Calculated properties

According to DFT-PBE, NaScAg2As2 in P-62m has an a of 6.982 angstrom, a c of 8.575 angstrom, a ρ_calc of 5.965 g cm⁻³, a mean NN distance of 2.756 angstrom and a mean nearest-neighbour (NN) distance of arsenic for a coordination number of 9 of 2.868 angstrom.